DFT results

We ran DFT-PBEsol on HgMg5S3Se3 (space group P3m1, trigonal) and found that its elastic Debye temperature is 239.9 K.

When Ti2WNi (space group P4/mmm, tetragonal) is calculated with DFT-PBEsol, the elastic Debye temperature is 345.7 K.

When ordered InCl0.4Br0.6 (space group C2/m, monoclinic) is calculated with DFT-PBEsol, the elastic Debye temperature is 116.5 K.

We ran hybrid DFT (HSE06) on ZrRh2Pd (space group P4/mmm, tetragonal) and found that its elastic Debye temperature is 422.3 K.

When SrCaAu2As2 (space group Imm2) is calculated with optPBE-vdW, the elastic Debye temperature is 217.7 K.

We ran DFT-PBEsol on K2C4N4IBr (space group C2/m, monoclinic) and found that its elastic Debye temperature is 138.7 K.

When CsRbMg2P2 (space group P4mm, tetragonal) is calculated with DFT-PBEsol, the elastic Debye temperature is 253.8 K.

We ran DFT (LDA) on AuSbO4 (space group C2/c) and found that its elastic Debye temperature is 249.2 K.